Calculations on In5Au6 in C2/m (-3% uniaxial strain parallel to [100]) with SevenNet-l3i5 (machine-learned potential) (remark: doubtful: it relaxed to a cell whose proportions differ from the given one's by over 8%) yield an atomic volume of 22.1 Å^3/atom.